Calculations on Ga-site Be complexed with O-site Cl (Be_Ga–Cl_O) in β-gallium oxide in C2/m (charge 0, at a 4-fold site of Ga and a 3-fold site of O, Cs symmetry) with r2SCAN yield a mean distance from Be to 3 O neighbours (for the defect's Be) of 1.604 Å and a net spin moment of 0 μB.
Calculations on Hf-site Be (Be_Hf) in monoclinic hafnium oxide in P2₁/c (charge -2, C1 symmetry) with RPBE at r²SCAN's lattice yield a mean distance from Be to 3 O neighbours (for the defect's Be) of 1.561 Å.
Calculations on Al-site Be (Be_Al) in sapphire (alumina) (charge +1, C1 but nearly C3 symmetry) with RPBE at r²SCAN's lattice yield a mean distance from Be to 3 O neighbours (for the defect's Be) of 1.589 Å.